Relaxed structures from a DFT study of these cases:
- C on O's site with added H near the interface of amorphous SiO2 on amorphous InGaZnO4
- C on O's site near the interface of amorphous SiO2 on amorphous InGaZnO4

They can include metastable forms and reference structures, such as a clean host or a free molecule. Learned potentials proposed many of the starting structures, and made any amorphous part.

A periodic cell (CGa20In20O149Si35Zn20, charge +1, net moment 1 μB), relaxed in r2SCAN:
245
Lattice="11 0 0 0 11 0 0 0 26.3236" pbc="T T T"
Si 9.025 10.035 0.177
O 6.589 1.997 0.377
O 1.731 7.465 0.381
Zn 8.741 2.152 0.529
O 4.484 3.814 0.502
Zn 0.887 5.655 0.506
Ga 6.148 0.245 0.628
O 9.454 0.475 0.696
O 2.254 2.346 0.701
O 2.07 10.367 0.684
In 5.178 5.904 0.809
O 5.999 7.851 1.301
O 9.359 8.908 1.276
Ga 1.498 8.861 1.713
In 8.034 7.405 1.872
Zn 3.085 3.785 1.954
O 9.124 3.346 2.078
O 1.228 4.576 2.073
In 2.039 0.957 2.215
O 10.67 6.583 2.202
O 6.195 10.81 2.404
Zn 4.974 9.168 2.6
O 4.396 5.386 2.685
C 0.018 7.613 2.678
Ga 10.81 3.556 2.764
O 2.955 8.386 2.796
O 0.97 10.212 3.078
O 6.128 2.821 3.152
O 3.705 10.833 3.21
O 0.518 1.955 3.27
Zn 7.998 2.432 3.349
O 3.258 2.452 3.414
O 8.111 8.429 3.746
Zn 7.567 10.272 3.746
Ga 5.661 4.486 3.754
Zn 3.831 6.939 3.794
In 5.159 1.149 3.957
O 7.107 5.615 3.957
Ga 2.472 9.82 4.13
O 8.688 0.813 4.166
O 5.243 8.185 4.351
O 10.391 4.365 4.45
In 10.762 0.559 4.627
Zn 0.938 5.366 4.726
In 9.986 8.107 4.719
O 2.608 6.125 5.003
Zn 6.903 7.336 5.035
Ga 2.671 2.198 5.159
O 6.328 10.864 5.232
O 1.876 0.527 5.353
O 4.878 4.514 5.441
In 8.49 4.826 5.375
O 7.382 3.062 5.592
O 2.761 8.981 5.688
O 10.656 9.75 5.679
O 4.367 1.851 5.893
O 8.756 6.844 5.875
O 1.875 3.653 6.036
O 0.334 6.894 6.012
Zn 5.186 9.325 5.991
In 7.986 1.125 6.313
O 10.181 1.684 6.36
Ga 3.333 4.921 6.388
Ga 2.045 7.494 6.51
Zn 10.936 3.426 6.609
Ga 5.763 3.415 6.69
O 6.338 7.894 6.997
In 2.09 10.438 7.23
O 9.528 4.677 7.282
Ga 10.08 6.548 7.448
O 3.184 6.382 7.482
O 8.295 10.433 7.475
O 6.212 1.758 7.621
Zn 10.161 9.72 7.574
O 4.335 10.12 7.57
Ga 4.561 0.945 7.678
O 6.631 4.842 7.665
O 4 3.83 7.902
Ga 7.632 8.784 7.964
O 2.783 1.249 8.134
O 1.623 8.551 8.098
O 9.335 8.046 8.263
Zn 5.681 6.58 8.382
Zn 10.339 1.478 8.451
O 8.548 2.176 8.49
O 0.408 10.897 8.459
Ga 2.462 2.97 8.593
Ga 8 3.977 8.624
O 0.604 3.191 8.702
O 0.462 6.058 8.689
Ga 6.866 1.435 9.425
In 2.322 6.952 9.402
O 4.389 7.631 9.527
Ga 10.813 4.643 9.645
O 6.921 9.067 9.647
O 5.053 0.698 9.702
In 4.828 9.598 9.789
O 6.669 3.262 9.94
Zn 4.912 4.112 9.892
O 8.982 4.918 9.899
Zn 0.958 9.669 10.023
O 3.203 3.001 10.32
O 6.277 6.042 10.424
O 3.506 5.537 10.576
O 2.875 10.108 10.767
O 10.334 10.39 10.839
O 7.677 0.673 10.883
O 1.381 7.998 11.049
In 8.404 9.637 10.991
In 3.212 1.098 11.081
Ga 7.943 5.823 11.21
O 0.561 4.961 11.303
Ga 4.793 6.725 11.336
O 9.78 2.526 11.408
Zn 2.392 4.272 11.563
O 8.96 7.291 11.664
Ga 10.606 0.924 11.864
In 7.742 2.615 11.854
O 1.309 1.622 11.985
O 4.791 8.502 12.048
In 0.146 6.911 12.335
O 5.69 2.495 12.357
Zn 10.561 3.853 12.605
O 7.625 4.623 12.578
In 2.712 8.931 12.749
O 7.607 9.463 12.902
O 3.607 1.099 13.149
O 4.578 5.721 13.083
O 9.927 0.059 13.407
O 2.198 6.87 13.357
O 2.465 4.18 13.487
O 5.946 0.128 13.649
Si 5.127 1.533 13.577
O 10.243 5.509 13.634
Zn 8.514 7.854 13.578
Ga 5.763 9.192 13.556
O 10.413 8.391 13.671
Zn 7.919 0.18 13.841
O 1.367 10.162 13.751
In 5.976 4.226 13.908
Si 3.125 5.641 13.908
In 1.9 2.059 14.035
O 8.217 2.095 14.018
O 10.851 2.691 14.126
Si 10.832 9.884 14.139
O 6.601 7.723 14.402
O 4.065 9.216 14.513
O 5.147 2.538 14.812
Si 9.468 2.556 14.977
Si 9.755 5.466 15.181
O 8.636 6.655 15.38
O 9.089 4.037 15.524
O 3.405 5.7 15.496
O 6.359 5.281 15.563
Si 6.98 6.725 15.635
O 10.335 10.016 15.693
O 2.058 2.04 16.015
O 0.019 5.724 16.13
Si 4.035 9.713 16.08
O 9.733 1.549 16.207
O 5.356 10.633 16.23
O 7.872 10.803 16.427
O 2.726 10.543 16.508
Si 9.486 0.011 16.645
O 4.335 3.761 17.04
Si 3.557 5.153 17.025
O 6.644 7.41 17.053
O 4.223 8.492 17.107
Si 6.478 0.218 17.213
Si 2.444 1.017 17.173
O 6.289 1.816 17.371
O 2.055 5.006 17.637
Si 0.531 5.546 17.643
Si 4.942 2.565 17.917
Si 5.252 7.519 17.887
O 3.773 1.445 18.021
O 4.438 6.133 17.975
O 9.895 10.753 18.172
O 1.246 0.916 18.257
O 0.49 7.029 18.302
O 10.539 4.56 18.47
O 6.402 10.545 18.68
Si 10.872 0.711 19.057
O 10.01 2.071 19.251
O 5.722 8.095 19.334
O 5.374 3.175 19.364
O 2.531 8.12 19.628
Si 10.307 3.574 19.737
Si 1.08 7.402 19.747
Si 5.836 9.632 19.885
O 3.14 4.126 20.326
O 4.31 9.961 20.35
O 0.185 0.045 20.487
O 0.099 8.407 20.547
O 0.674 3.462 20.584
Si 4.715 3.944 20.605
O 1.253 6.026 20.574
O 9.14 4.123 20.735
O 5.301 5.441 20.859
Si 3.272 8.847 20.884
Si 1.753 4.56 20.998
O 6.749 9.857 21.191
Si 0.533 9.745 21.369
O 2.117 9.616 21.721
O 3.969 7.665 21.772
O 4.929 3.088 21.958
Si 4.974 6.437 22.093
Si 8.785 4.077 22.316
O 7.513 3.121 22.566
O 1.876 4.579 22.6
O 6.373 7.03 22.59
Si 6.692 10.444 22.719
O 6.047 0.926 22.776
O 10.757 9.848 22.766
Si 6.062 2.514 22.948
O 8.468 5.525 22.966
O 8.809 8.106 22.997
O 10.104 3.599 23.142
O 8.246 10.647 23.178
O 4.293 5.516 23.282
Si 7.78 6.923 23.356
Si 9.373 9.542 23.509
O 5.861 9.485 23.688
Si 2.841 5.002 23.789
O 5.647 2.935 24.47
O 2.192 6.328 24.52
Si 10.384 3.652 24.731
O 2.811 3.707 24.785
O 2.696 0.907 24.929
O 2.76 9.114 24.859
O 7.475 6.998 24.968
O 0.513 2.535 25.062
O 9.689 9.552 25.093
Si 2.094 2.369 25.414
O 10.727 5.128 25.419
Si 2.735 7.576 25.398
O 8.947 3.422 25.465
In 6.009 8.555 25.46
O 4.29 7.22 25.748
Si 3.051 10.504 25.689
Si 5.811 3.292 26.034
O 7.364 10.064 26.214
O 4.616 10.446 26.213
O 6.664 4.673 26.277
In 8.609 5.463 26.27

A periodic cell (CGa20In20O149Si35Zn20, charge -1, net moment 1 μB), relaxed in r2SCAN:
245
Lattice="11 0 0 0 11 0 0 0 26.3236" pbc="T T T"
In 8.585 5.466 0.006
Si 8.974 10.062 0.151
O 6.588 2.017 0.369
O 1.832 7.394 0.371
O 4.466 3.786 0.521
Ga 6.123 0.271 0.633
O 9.46 0.504 0.6
Zn 8.717 2.179 0.607
Zn 0.8 5.73 0.669
O 2.035 10.357 0.727
O 2.17 2.426 0.77
In 5.138 5.912 0.783
O 5.974 7.856 1.274
O 9.217 8.967 1.289
Ga 1.432 8.805 1.742
In 8.007 7.393 1.924
Zn 3.068 3.821 2.029
O 9.107 3.373 2.134
O 10.58 6.624 2.081
In 2.025 0.963 2.253
O 1.216 4.663 2.297
O 6.197 10.819 2.395
C 10.986 7.684 2.592
Zn 4.967 9.183 2.6
O 4.384 5.399 2.67
O 2.957 8.408 2.797
Ga 10.781 3.558 2.853
O 6.114 2.842 3.132
O 0.972 10.261 3.155
O 3.713 10.855 3.222
O 0.502 1.963 3.298
O 3.245 2.465 3.457
Zn 7.983 2.483 3.454
Ga 5.668 4.512 3.74
Zn 7.588 10.286 3.732
Zn 3.837 6.961 3.796
O 8.06 8.441 3.755
O 7.113 5.647 3.938
In 5.174 1.163 3.965
Ga 2.489 9.813 4.133
O 8.698 0.822 4.164
O 5.237 8.201 4.346
Zn 0.922 5.546 4.439
O 10.415 4.38 4.545
In 10.776 0.537 4.646
In 10.054 8.118 4.602
O 2.618 6.1 4.978
Zn 6.92 7.376 5.039
Ga 2.695 2.188 5.21
O 6.345 10.871 5.23
O 1.892 0.534 5.402
O 4.893 4.521 5.428
In 8.464 4.885 5.421
O 7.405 3.07 5.557
O 2.766 8.98 5.7
O 10.563 9.753 5.703
O 4.402 1.85 5.916
O 8.797 6.898 5.866
O 0.366 6.898 6.005
Zn 5.195 9.34 5.979
O 1.952 3.576 6.223
In 8.009 1.12 6.308
O 10.192 1.723 6.345
Ga 3.337 4.932 6.358
Zn 10.936 3.502 6.476
Ga 2.046 7.493 6.518
Ga 5.769 3.419 6.689
O 6.34 7.897 6.982
In 2.118 10.448 7.25
O 9.542 4.707 7.309
Ga 10.1 6.593 7.419
O 3.204 6.382 7.469
O 6.258 1.766 7.615
O 6.686 4.855 7.623
Zn 10.134 9.758 7.585
O 4.361 10.122 7.574
O 8.252 10.478 7.572
Ga 4.608 0.947 7.7
O 4.089 3.85 7.903
Ga 7.634 8.778 7.952
O 1.656 8.561 8.127
O 2.833 1.243 8.199
Zn 5.673 6.565 8.346
O 9.339 8.066 8.292
Zn 10.412 1.547 8.394
O 0.419 10.916 8.449
O 8.589 2.185 8.505
Ga 2.471 3.007 8.486
Ga 8.038 3.987 8.606
O 0.617 3.204 8.719
O 0.462 6.099 8.704
Ga 6.945 1.413 9.407
In 2.337 6.939 9.402
O 4.404 7.618 9.519
Ga 10.824 4.658 9.621
O 6.916 9.015 9.646
O 5.119 0.691 9.7
In 4.843 9.591 9.766
O 6.696 3.255 9.924
Zn 4.922 4.094 9.856
O 8.993 4.9 9.928
Zn 0.979 9.641 9.972
O 3.199 3.021 10.267
O 6.282 6.021 10.424
O 3.506 5.542 10.591
O 2.894 10.103 10.746
O 10.365 10.337 10.836
O 7.726 0.663 10.914
In 8.435 9.586 10.925
In 3.202 1.107 10.986
O 1.401 7.998 11.066
Ga 7.948 5.826 11.201
O 0.563 4.964 11.3
Ga 4.801 6.719 11.318
O 9.797 2.524 11.415
Zn 2.391 4.253 11.532
O 8.978 7.284 11.664
Ga 10.608 0.904 11.802
In 7.76 2.667 11.806
O 1.309 1.605 11.956
O 4.787 8.483 12.053
In 0.15 6.9 12.323
O 5.72 2.509 12.355
Zn 10.602 3.836 12.601
O 7.629 4.647 12.594
In 2.705 8.931 12.713
O 7.594 9.44 12.839
O 3.618 1.101 13.079
O 4.573 5.715 13.098
O 9.945 0.06 13.378
O 2.187 6.863 13.373
Si 5.126 1.529 13.543
O 2.457 4.164 13.471
Ga 5.764 9.191 13.532
O 5.946 0.123 13.631
Zn 7.925 0.21 13.608
O 10.259 5.493 13.643
Zn 8.517 7.864 13.563
O 10.415 8.387 13.669
O 1.376 10.16 13.768
In 5.965 4.215 13.887
Si 3.111 5.626 13.897
In 1.906 2.019 13.991
O 8.219 2.09 13.99
O 10.863 2.682 14.142
Si 10.833 9.884 14.123
O 6.621 7.751 14.425
O 4.064 9.217 14.505
O 5.122 2.522 14.792
Si 9.463 2.534 14.958
Si 9.749 5.44 15.174
O 8.637 6.633 15.384
O 9.078 4.014 15.517
O 6.343 5.282 15.546
O 3.374 5.681 15.495
Si 6.983 6.716 15.629
O 10.321 10.013 15.675
O 2.074 2.005 15.979
O -0.001 5.688 16.15
Si 4.037 9.701 16.067
O 9.702 1.534 16.203
O 5.347 10.632 16.231
O 2.725 10.513 16.53
O 7.866 10.757 16.501
Si 9.473 10.992 16.637
O 4.331 3.753 17.032
Si 3.541 5.139 17.016
O 6.65 7.375 17.065
O 4.232 8.475 17.091
Si 6.467 0.206 17.22
Si 2.449 1.004 17.156
O 6.291 1.809 17.361
O 2.046 4.978 17.649
Si 0.516 5.505 17.655
Si 4.943 2.557 17.9
Si 5.249 7.499 17.878
O 3.774 1.438 18.011
O 4.419 6.121 17.97
O 9.93 10.725 18.155
O 1.255 0.937 18.25
O 0.468 6.985 18.325
O 10.532 4.516 18.492
O 6.343 10.556 18.696
Si 10.888 0.684 19.047
O 10.004 2.028 19.274
O 5.379 3.167 19.346
O 5.707 8.083 19.327
O 2.511 8.081 19.642
Si 10.306 3.53 19.761
Si 1.064 7.357 19.767
Si 5.807 9.617 19.888
O 3.143 4.101 20.314
O 4.281 9.927 20.366
O 0.215 -0.001 20.466
O 0.684 3.412 20.586
Si 4.72 3.925 20.594
O 1.242 5.981 20.592
O 0.083 8.364 20.567
O 9.15 4.077 20.77
O 5.303 5.421 20.848
Si 3.256 8.801 20.9
Si 1.758 4.515 21.004
O 6.731 9.843 21.183
Si 0.524 9.709 21.377
O 2.103 9.564 21.742
O 3.959 7.62 21.773
O 4.944 3.059 21.935
Si 4.973 6.399 22.099
Si 8.787 4.063 22.355
O 7.512 3.106 22.604
O 1.889 4.509 22.599
O 6.367 7.008 22.578
Si 6.68 10.425 22.717
O 6.041 0.909 22.769
O 10.739 9.843 22.762
Si 6.053 2.496 22.96
O 8.457 5.525 22.952
O 8.798 8.096 22.96
O 10.101 3.615 23.194
O 8.238 10.633 23.156
O 4.296 5.454 23.263
Si 7.772 6.92 23.358
Si 9.354 9.523 23.505
O 5.851 9.459 23.671
Si 2.821 5.013 23.79
O 2.194 6.409 24.37
O 5.6 2.906 24.468
Si 10.392 3.669 24.791
O 2.769 3.76 24.837
O 2.746 9.136 24.88
O 2.692 0.946 25.02
O 7.479 7.02 24.958
O 0.5 2.519 25.071
O 9.653 9.515 25.087
Si 2.747 7.57 25.358
Si 2.07 2.41 25.479
O 8.948 3.447 25.517
O 10.783 5.114 25.482
In 6.005 8.566 25.473
O 4.314 7.196 25.646
Si 3.02 10.51 25.745
Si 5.784 3.296 26.031
O 7.327 10.135 26.138
O 6.62 4.694 26.207
O 4.594 10.453 26.233

A periodic cell (CGa20In20O149Si35Zn20, charge +2), relaxed in r2SCAN:
245
Lattice="11 0 0 0 11 0 0 0 26.3236" pbc="T T T"
In 8.728 5.296 0.005
O 6.771 4.601 0.091
Zn 1.007 5.636 0.199
Si 9.096 9.931 0.237
O 1.737 7.538 0.314
O 6.633 1.927 0.387
Zn 8.828 2 0.386
O 4.535 3.8 0.472
Ga 6.182 0.176 0.631
O 2.316 2.298 0.621
O 2.161 10.438 0.568
O 9.484 0.361 0.832
In 5.23 5.852 0.835
O 6.147 7.725 1.321
O 9.473 8.748 1.259
Ga 1.731 8.928 1.554
O 1.147 4.549 1.776
O 9.096 3.331 1.881
Zn 3.048 3.789 1.87
In 8.146 7.301 1.976
In 1.997 0.965 2.165
O 6.12 10.738 2.412
Ga 10.783 3.563 2.587
O 0.598 6.961 2.578
Zn 5.069 9.037 2.602
O 4.348 5.35 2.675
O 3.111 8.384 2.682
O 0.954 9.974 2.924
C 10.545 7.088 2.994
O 0.4 1.91 3.126
Zn 7.959 2.394 3.122
O 6.086 2.788 3.149
O 3.589 10.905 3.194
O 3.147 2.523 3.386
Ga 5.613 4.452 3.76
Zn 3.761 6.89 3.796
O 8.024 8.451 3.792
Zn 7.505 10.291 3.779
O 7.077 5.58 3.898
In 5.09 1.137 3.956
O 8.606 0.867 4.127
Ga 2.431 9.788 4.064
O 10.312 4.466 4.195
O 5.184 8.124 4.391
In 10.668 0.625 4.62
Zn 0.848 5.269 4.864
In 9.754 8.138 4.934
O 2.512 6.117 5.001
Ga 2.595 2.21 5.128
Zn 6.801 7.254 5.072
O 6.257 10.872 5.242
O 1.763 0.543 5.279
In 8.492 4.757 5.301
O 4.83 4.543 5.449
O 7.291 3.098 5.641
O 2.677 8.974 5.633
O 10.646 9.781 5.638
O 4.279 1.847 5.855
O 8.598 6.753 5.933
O 1.775 3.668 6.015
O 0.217 6.879 6.019
Zn 5.139 9.312 6.003
In 7.905 1.167 6.314
O 10.099 1.699 6.358
Ga 3.274 4.935 6.395
Ga 1.951 7.498 6.486
Ga 5.712 3.472 6.731
Zn 10.923 3.357 6.8
O 6.281 7.92 7.031
O 9.492 4.639 7.25
In 2.026 10.448 7.18
O 8.289 10.417 7.376
O 3.085 6.397 7.473
Ga 10.014 6.492 7.502
O 4.254 10.13 7.548
Ga 4.489 0.955 7.638
O 6.128 1.783 7.631
Zn 10.155 9.719 7.576
O 6.562 4.871 7.729
O 3.93 3.841 7.887
Ga 7.59 8.817 7.968
O 2.712 1.269 8.07
O 1.536 8.563 8.052
O 9.295 8.051 8.214
Zn 5.68 6.613 8.437
Zn 10.22 1.417 8.549
O 8.475 2.175 8.499
O 0.37 10.912 8.455
Ga 2.431 2.96 8.636
Ga 7.945 3.985 8.643
O 0.414 6.028 8.705
O 0.565 3.168 8.768
In 2.275 6.978 9.392
Ga 6.761 1.467 9.454
O 4.341 7.656 9.529
O 6.898 9.14 9.646
O 4.976 0.713 9.701
Ga 10.78 4.632 9.707
In 4.781 9.618 9.799
Zn 4.876 4.15 9.916
O 8.947 4.949 9.883
O 6.619 3.29 9.961
Zn 0.925 9.718 10.06
O 3.187 3.009 10.338
O 6.26 6.1 10.441
O 3.484 5.556 10.576
O 2.834 10.134 10.79
O 10.292 10.482 10.822
O 7.619 0.713 10.884
O 1.344 8.02 11.034
In 8.367 9.701 11.023
In 3.196 1.117 11.14
Ga 7.924 5.853 11.225
O 0.547 4.98 11.337
O 9.759 2.564 11.415
Ga 4.763 6.752 11.353
Zn 2.38 4.292 11.584
O 8.946 7.32 11.666
Ga 10.598 0.974 11.91
In 7.719 2.623 11.886
O 1.3 1.671 12.018
O 4.779 8.539 12.05
In 0.134 6.94 12.349
O 5.663 2.511 12.373
Zn 10.531 3.884 12.639
O 7.608 4.64 12.579
In 2.71 8.957 12.776
O 7.605 9.502 12.934
O 4.57 5.749 13.083
O 3.593 1.117 13.197
O 9.912 0.08 13.425
O 2.195 6.899 13.361
O 2.461 4.212 13.507
Si 5.118 1.557 13.606
O 10.219 5.543 13.643
Zn 8.508 7.877 13.585
Ga 5.761 9.214 13.569
O 5.94 0.154 13.676
O 10.405 8.42 13.678
O 1.357 10.19 13.745
Zn 7.905 0.199 13.945
In 5.968 4.256 13.929
Si 3.124 5.672 13.923
O 8.213 2.125 14.05
In 1.897 2.108 14.077
O 10.84 2.711 14.14
Si 10.828 9.91 14.151
O 6.601 7.727 14.389
O 4.073 9.228 14.531
O 5.147 2.569 14.834
Si 9.465 2.587 15.009
Si 9.761 5.504 15.2
O 8.643 6.692 15.405
O 3.433 5.725 15.503
O 9.103 4.073 15.552
O 6.372 5.306 15.58
Si 6.986 6.753 15.644
O 10.356 10.044 15.709
O 2.053 2.083 16.055
O 0.051 5.766 16.113
Si 4.048 9.734 16.098
O 9.744 1.577 16.231
O 5.38 10.637 16.251
O 7.891 10.828 16.417
O 2.744 10.582 16.495
Si 9.508 0.035 16.665
Si 3.589 5.176 17.035
O 6.644 7.461 17.047
O 4.368 3.784 17.062
O 4.216 8.52 17.135
Si 6.501 0.234 17.229
Si 2.461 1.042 17.192
O 6.309 1.831 17.385
O 2.086 5.027 17.635
Si 0.567 5.579 17.626
Si 4.966 2.583 17.937
Si 5.263 7.551 17.9
O 3.794 1.466 18.034
O 4.465 6.157 17.988
O 9.908 10.767 18.192
O 1.276 0.901 18.282
O 0.536 7.059 18.291
O 10.572 4.583 18.433
O 6.451 10.563 18.697
Si 10.896 0.718 19.076
O 10.05 2.089 19.241
O 5.748 8.116 19.346
O 5.395 3.18 19.391
O 2.582 8.134 19.639
Si 10.346 3.599 19.698
Si 1.12 7.432 19.738
Si 5.877 9.651 19.9
O 3.185 4.182 20.368
O 4.352 9.99 20.364
O 0.202 0.07 20.518
O 0.137 8.44 20.53
O 0.71 3.501 20.556
Si 4.756 3.956 20.636
O 1.276 6.063 20.578
O 9.16 4.152 20.669
O 5.379 5.441 20.898
Si 3.32 8.865 20.891
Si 1.775 4.6 20.997
O 6.786 9.856 21.214
Si 0.571 9.76 21.377
O 2.157 9.624 21.729
O 4.046 7.692 21.778
O 4.944 3.086 21.991
Si 5.037 6.456 22.11
Si 8.812 4.051 22.241
O 7.537 3.102 22.484
O 1.871 4.628 22.61
O 6.425 7.006 22.69
Si 6.744 10.432 22.746
O 6.087 0.912 22.823
O 10.806 9.825 22.785
Si 6.108 2.506 22.946
O 8.532 5.484 22.94
O 10.13 3.509 23.03
O 8.861 8.076 23.069
O 8.3 10.629 23.201
O 4.311 5.549 23.289
Si 7.862 6.862 23.403
Si 9.428 9.526 23.538
O 5.936 9.465 23.729
Si 2.889 4.971 23.776
O 5.769 2.97 24.48
Si 10.411 3.568 24.611
O 2.889 3.658 24.73
O 2.248 6.237 24.651
O 2.8 0.898 24.809
O 2.853 9.095 24.788
O 0.579 2.498 24.97
O 7.587 6.885 25.031
O 9.757 9.563 25.122
Si 2.158 2.325 25.335
O 10.691 5.073 25.276
O 8.992 3.292 25.366
Si 2.822 7.583 25.381
In 6.137 8.472 25.462
Si 3.161 10.511 25.581
O 4.356 7.226 25.796
Si 5.888 3.254 26.059
O 4.696 10.41 26.147
O 7.431 9.974 26.295

A periodic cell (CGa20In20O149Si35Zn20), relaxed in r2SCAN:
245
Lattice="11 0 0 0 11 0 0 0 26.3236" pbc="T T T"
Si 8.982 10.069 0.159
O 6.579 2.019 0.383
O 1.844 7.389 0.386
O 4.465 3.798 0.53
Ga 6.125 0.269 0.637
O 9.446 0.512 0.633
Zn 8.712 2.187 0.592
Zn 0.801 5.731 0.669
O 2.039 10.354 0.74
O 2.169 2.429 0.782
In 5.143 5.917 0.789
O 5.97 7.86 1.288
O 9.242 8.973 1.296
Ga 1.44 8.801 1.742
In 8.016 7.406 1.904
Zn 3.073 3.817 2.03
O 9.111 3.366 2.142
O 10.588 6.624 2.085
In 2.024 0.96 2.256
O 1.217 4.667 2.318
O 6.193 10.823 2.406
C 10.992 7.685 2.595
Zn 4.967 9.18 2.601
O 4.395 5.401 2.681
O 2.962 8.406 2.809
Ga 10.781 3.551 2.858
O 6.116 2.834 3.15
O 0.97 10.262 3.164
O 3.71 10.853 3.236
O 0.517 1.968 3.322
Zn 7.984 2.472 3.442
O 3.25 2.465 3.466
Ga 5.667 4.505 3.75
O 8.056 8.44 3.749
Zn 7.588 10.286 3.733
Zn 3.842 6.959 3.805
In 5.173 1.156 3.972
O 7.109 5.634 3.962
Ga 2.486 9.807 4.139
O 8.696 0.823 4.175
Zn 0.927 5.552 4.396
O 5.238 8.201 4.362
In 10.777 0.533 4.649
O 10.419 4.38 4.552
In 10.047 8.118 4.595
O 2.616 6.091 4.976
Zn 6.924 7.374 5.039
Ga 2.694 2.178 5.212
O 6.349 10.87 5.239
O 1.889 0.529 5.415
O 4.888 4.513 5.435
In 8.467 4.88 5.423
O 7.405 3.072 5.571
O 2.755 8.974 5.705
O 10.54 9.754 5.702
O 4.4 1.841 5.921
O 8.795 6.894 5.859
O 0.36 6.897 5.992
Zn 5.203 9.336 5.989
O 1.956 3.561 6.238
In 8.012 1.125 6.312
O 10.195 1.724 6.345
Ga 3.332 4.928 6.358
Zn 10.937 3.505 6.469
Ga 2.034 7.486 6.516
Ga 5.767 3.422 6.698
O 6.352 7.898 6.998
O 9.543 4.708 7.305
In 2.122 10.441 7.256
Ga 10.101 6.593 7.409
O 3.179 6.372 7.47
O 6.253 1.767 7.616
O 6.686 4.858 7.629
Zn 10.136 9.761 7.586
O 4.362 10.115 7.575
O 8.253 10.486 7.579
Ga 4.608 0.94 7.702
O 4.089 3.846 7.904
Ga 7.641 8.788 7.964
O 1.647 8.56 8.127
O 2.833 1.236 8.202
O 9.344 8.067 8.28
Zn 10.411 1.549 8.394
Zn 5.712 6.572 8.379
O 0.419 10.918 8.449
O 8.589 2.189 8.495
Ga 2.469 3.001 8.473
Ga 8.036 3.986 8.611
O 0.619 3.207 8.714
O 0.463 6.1 8.693
Ga 6.942 1.416 9.402
In 2.339 6.942 9.399
O 4.406 7.618 9.514
Ga 10.824 4.662 9.614
O 5.115 0.683 9.697
O 6.925 9.015 9.659
In 4.848 9.587 9.783
O 6.694 3.255 9.921
Zn 4.917 4.077 9.863
O 8.995 4.909 9.918
Zn 0.968 9.639 9.979
O 3.19 3.018 10.258
O 6.286 6.029 10.418
O 3.509 5.537 10.577
O 2.89 10.101 10.738
O 10.355 10.344 10.831
O 7.72 0.661 10.894
In 3.187 1.105 10.979
In 8.426 9.6 10.961
O 1.4 7.996 11.058
Ga 7.952 5.822 11.205
O 0.563 4.966 11.291
Ga 4.8 6.712 11.321
O 9.789 2.523 11.405
Zn 2.39 4.253 11.527
O 8.971 7.286 11.663
Ga 10.599 0.906 11.812
In 7.754 2.642 11.82
O 1.302 1.605 11.945
O 4.79 8.486 12.041
O 5.711 2.506 12.341
In 0.155 6.9 12.326
Zn 10.593 3.84 12.592
O 7.628 4.635 12.584
In 2.708 8.932 12.719
O 7.602 9.444 12.871
O 3.61 1.097 13.063
O 4.577 5.711 13.081
O 9.933 0.055 13.376
O 2.196 6.863 13.357
Si 5.118 1.526 13.529
O 2.458 4.165 13.459
Ga 5.761 9.186 13.537
O 5.939 0.12 13.616
O 10.261 5.495 13.636
Zn 8.519 7.853 13.573
Zn 7.917 0.194 13.713
O 10.42 8.387 13.661
O 1.371 10.165 13.747
In 5.967 4.208 13.89
Si 3.116 5.624 13.89
In 1.905 2.021 13.988
O 8.216 2.089 13.995
O 10.859 2.678 14.122
Si 10.832 9.884 14.119
O 6.602 7.728 14.405
O 4.06 9.214 14.496
O 5.112 2.518 14.777
Si 9.468 2.538 14.956
Si 9.752 5.447 15.171
O 8.632 6.637 15.365
O 9.084 4.019 15.508
O 6.35 5.27 15.545
O 3.384 5.678 15.484
Si 6.976 6.71 15.622
O 10.325 10.013 15.67
O 2.068 2.007 15.973
O 10.997 5.702 16.148
Si 4.034 9.7 16.064
O 9.716 1.536 16.195
O 5.35 10.625 16.215
O 2.723 10.517 16.512
O 7.866 10.775 16.457
Si 9.476 10.997 16.632
O 4.33 3.75 17.025
Si 3.543 5.138 17.011
O 6.645 7.38 17.052
O 4.229 8.475 17.085
Si 6.468 0.206 17.207
Si 2.442 1.004 17.15
O 6.284 1.807 17.352
O 2.046 4.981 17.635
Si 0.517 5.512 17.656
Si 4.938 2.555 17.9
Si 5.248 7.501 17.874
O 3.768 1.436 18.004
O 4.423 6.121 17.962
O 1.243 0.927 18.236
O 9.911 10.73 18.154
O 0.472 6.989 18.328
O 10.535 4.519 18.488
O 6.361 10.546 18.678
Si 10.88 0.685 19.045
O 10.003 2.033 19.269
O 5.374 3.165 19.346
O 5.712 8.084 19.321
O 2.515 8.082 19.642
Si 10.307 3.533 19.759
Si 1.067 7.359 19.771
Si 5.814 9.62 19.88
O 3.143 4.101 20.317
O 4.287 9.932 20.351
O 0.21 -0.001 20.462
O 0.684 3.413 20.586
Si 4.721 3.928 20.595
O 1.246 5.983 20.596
O 0.088 8.365 20.574
O 9.153 4.081 20.771
O 5.302 5.426 20.847
Si 3.261 8.81 20.895
Si 1.758 4.515 21.007
O 6.731 9.854 21.18
Si 0.529 9.714 21.376
O 2.109 9.576 21.737
O 3.967 7.633 21.774
O 4.949 3.068 21.939
Si 4.973 6.405 22.097
Si 8.792 4.068 22.354
O 7.518 3.114 22.614
O 1.89 4.507 22.604
O 6.369 7.009 22.585
Si 6.683 10.435 22.714
O 6.043 0.917 22.779
O 10.746 9.85 22.765
Si 6.058 2.505 22.963
O 8.467 5.53 22.959
O 8.801 8.105 22.974
O 10.107 3.62 23.197
O 8.24 10.642 23.158
O 4.295 5.463 23.266
Si 7.776 6.924 23.355
Si 9.36 9.536 23.506
O 5.855 9.468 23.673
Si 2.823 5.012 23.79
O 2.194 6.402 24.389
O 5.605 2.918 24.475
Si 10.389 3.672 24.792
O 2.77 3.76 24.845
O 2.747 9.134 24.893
O 2.691 0.946 25.037
O 7.482 7.017 24.962
O 0.496 2.526 25.091
O 9.658 9.538 25.092
Si 2.751 7.566 25.365
Si 2.069 2.413 25.486
O 8.94 3.454 25.512
O 10.769 5.119 25.498
In 6.006 8.568 25.466
O 4.32 7.196 25.657
Si 3.022 10.508 25.753
Si 5.782 3.3 26.038
O 6.624 4.693 26.235
O 7.33 10.124 26.16
O 4.595 10.45 26.248
In 8.582 5.483 26.301
